Computed values

formula & space group & functional & remark & enthalpy of mixing ΔH$_{mix}$ from the Fm-3m end members NaF and NaBr [meV per atom] \\
\hline
Na4BrF3 & Pm-3m & vdW-DF-cx & doubtful: the cell and its end members may not have kept one structure & 202.1 \\